Calculated properties

- gurimite (barium orthovanadate): r2SCAN meta-GGA compression modulus 79 GPa
- orthorhombic Mo3Sc [Immm, no. 71]: r2SCAN meta-GGA compression modulus 184 GPa